crystal; space group; system; method; remark; result
scheelite-type BaMoO4; I41/a; Ba migration by the interstitial mechanism, charge: 2, path: the easiest that leads in all three directions; r2SCAN on a learned potential's paths; -; migration barrier in all three directions 0.88 eV
HoPtAl(101) surface; Pnma; HoPt termination above Ho; r2SCAN meta-GGA; -; tensile surface stress averaged over directions 2.1 N/m
Ge(SeO₃)₂(001) surface; P2₁/c; O termination above Se; r2SCAN meta-GGA; -; outer atoms move out from slab middle (O) 0.09 Å
CaSc₂TiO₆; R3; scandium antisite on the titanium site, in the growth that favours it most; r2SCAN with HSE06 band edges; further charges may be stable; "formation energy with Fermi level at valence band top (charge +1) 1.37 eV; formation energy with Fermi level at valence band top (charge 0) 1.24 eV; formation energy with Fermi level at valence band top (charge -1) 2.21 eV"
monoclinic ZrO₂; P2₁/c; pair made of oxygen-site carbon and zirconium-site tantalum; PBE0; -; binding energy (positive if they attract) (C_O(-2) + Ta_Zr(+1) → C_O–Ta_Zr(-1)) 1.05 eV
NaVSi₂O₆ pyroxene(11-1) surface; -; NaO termination above Si; r2SCAN+U; -; "outer atoms move out from slab middle (Na) 0.17 Å; outer atoms move out from slab middle (O) -0.07 Å"
zincblende CdTe; F-43m; pair made of tellurium-site arsenic and a vacancy on the tellurium sublattice; HSE06 hybrid DFT; the host may rearrange around As_Te–v_Te(-1); binding energy (positive if they attract) (As_Te(-1) + v_Te(0) → As_Te–v_Te(-1)) 0.19 eV
YPt₂B(10-11) surface; P6₂22; Y termination above YPt and, on the other side, YPt termination above Pt; r2SCAN meta-GGA; -; "mean surface energy 1.85 J/m²; mean tensile surface stress averaged over directions 1.6 N/m"
AgCrF₄(001) surface; P2₁/c; F termination above F and AgCr; r2SCAN+U; -; surface energy 0.82 J/m2
m-HfO₂; -; pair made of nitrogen in an interstitial position and nitrogen in an interstitial position; HSE06 hybrid DFT; "N_i–N_i(-6) can rearrange into a lower defect; N_i–N_i(-6) is lower with its parts further apart; the host may rearrange around N_i–N_i(-6); N_i–N_i(-6) may not be converged; N_i(-3) can rearrange into a lower defect; the host may rearrange around N_i(-3); N_i can rearrange into a lower defect"; binding energy (positive if they attract) (N_i(-3) + N_i(-3) → N_i–N_i(-6)) -1.37 eV
CaIrO₄(100) surface; P2₁; O termination above O and CaIr; r2SCAN meta-GGA; -; tensile surface stress averaged over directions 1.8 N/m
Ba4IrO6; R-3c; (11-20) surface, ending in 2 Ba over 2 O, from the bulk band edges; r2SCAN meta-GGA; -; ionization potential 2.01 eV
Sn₂Se₃(100) surface; Pnma; Sn (out of SnSe) termination above Se (out of SnSe), Se, Sn (out of SnSe), Se (out of SnSe) and SnSe, from the bulk band edges; HSE06 hybrid DFT; -; electron affinity 4.17 eV
Pb(OH)Cl; C2/m; vacancy on the oxygen sublattice, in the growth that favours it most; r2SCAN+rVV10 with HSE06 band edges; further charges may be stable; "formation energy with Fermi level at valence band top (charge +2) -1.36 eV; formation energy with Fermi level at valence band top (charge 0) 1.72 eV"
hexagonal GaN; -; pair made of gallium-site germanium and nitrogen-site oxygen; HSE06 hybrid DFT; shallow levels aren't counted; "highest stable charge 2 e; lowest stable charge 0 e"
β-Si₃N₄; P6₃/m; pair made of silicon-site carbon and nitrogen-site oxygen; r2SCAN meta-GGA; "some electrons of C_Si–O_N(-3) may be the host's own; C_Si–O_N(-7) can rearrange into a lower defect; the host may rearrange around C_Si–O_N(-7); C_Si–O_N(-7) may not be converged; some electrons of C_Si–O_N(-7) may be the host's own"; transition level above valence band (-3/-7) 4.84 eV
PtSbSe(100) surface; P2₁3; SbSe termination above 2 Pt; r2SCAN meta-GGA; -; "outer atoms move out from slab middle (Se) -0.06 Å; outer atoms move out from slab middle (Sb) 0.06 Å"
Sr(VO)₂(PO₄)₂(010) surface; Fdd2; V termination above 2 O, from the bulk band edges; r2SCAN+U; -; electron affinity 6.04 eV
Mo₃SeCl₇; P3m1; -; r2SCAN+U+rVV10; -; density 3.77 g/cm³
BaLa2ZnS5; I4/mcm; Mg on La's site; r2SCAN with HSE06 band edges; -; "transition level above valence band (+1/-1) 0.60 eV; transition level below conduction band (+1/-1) 1.74 eV"
β-V₂N(10-10) surface; -; V₂N termination above V₂N; r2SCAN meta-GGA; -; "mean surface energy 3.11 J/m²; mean tensile surface stress averaged over directions 0.0 N/m"
Au2O3; Fdd2; Fe on Au's site; r2SCAN with HSE06 band edges; -; "transition level above valence band (+1/0) 1.03 eV; transition level below conduction band (+1/0) 1.49 eV"
zircon-type HfSiO₄; -; pair made of silicon-site aluminum and oxygen-site nitrogen; PBE0; the host may rearrange around Al_Si–N_O(+2); "transition level above valence band (+3/+2) 2.41 eV; transition level above valence band (+2/-1) 2.61 eV"
wurtzite GaAs; P6₃mc; -; r2SCAN with HSE06 band edges; -; "p type limit above valence band -0.96 eV; n type limit below conduction band -0.24 eV"
Ba₃SrIr₂O₉; C2/c; neutral vacancy on the oxygen sublattice, site 8f at 0.04 0.18 0.1, O-rich; r2SCAN meta-GGA; -; unrelaxed formation energy 3.65 eV
Y₂Ir₃Si₅(110) surface; Ibam; Si termination above 2 Ir and, on the other side, Y termination above 2 Si; r2SCAN meta-GGA; -; "mean surface energy 1.85 J/m²; mean tensile surface stress averaged over directions 1.4 N/m"
Mn₃IrGe; P2₁3; dilute-limit Y incorporation; r2SCAN meta-GGA; "it replaces Mn; with a chemical potential of -0.2 eV for the replaced atom"; heat of solution from its element -0.27 eV
Pr₂TiO₅(210) surface; Pnma; 3 O termination above 2 O, from the bulk band edges; r2SCAN meta-GGA; 4f levels left out; ionization potential 6.16 eV
orthorhombic ZnSiN₂; Pna2₁; nitrogen-site oxygen, site 4a at 0.06 0.6 0.35; r2SCAN with HSE06 band edges; further charges may be stable; "transition level above valence band (+1/-1) 4.67 eV; transition level below conduction band (+1/-1) 0.18 eV"
4H-SiC; P63mc; As on Si's site next to interstitial F; HSE06 hybrid DFT; -; "transition level above valence band (+2/0) 0.50 eV; transition level below conduction band (+2/0) 2.64 eV"
GaV₃O₈(010) surface; Cm; GaV₃O₈ termination above GaV₃O₈, from the bulk band edges; HSE06 hybrid DFT; -; ionization potential 6.49 eV
Ba₂V₂O₇(010) surface; C2/m; Ba termination above 2 O, from the bulk band edges; HSE06 hybrid DFT; -; ionization potential 5.87 eV